wurtz-stannite Cu₂FeSiS₄, evaluated at temperature T = 600 K by r2SCAN -> 50% quantile of the κL-weighted phonon frequency distribution for a 100 nm grain size 48 cm⁻¹, 90% quantile of the κL-weighted phonon frequency distribution for a 100 nm grain size 84 cm⁻¹
pyrochlore Nd₂Pt₂O₇ by r2SCAN (remark: without LO-TO splitting) -> top zone-centre optical mode 639 cm⁻¹
Mg₆SeS₅ in C2/m by r2SCAN -> hole effective mass in the Fröhlich model 1.2 m_e, Fröhlich effective mass for electrons 0.35 m_e
Zn₂PdO₄ in Imma by HSE06 + spin-orbit coupling -> intrinsic σ/τ at 900 K 0.00056 ×10¹⁸ per Ω m s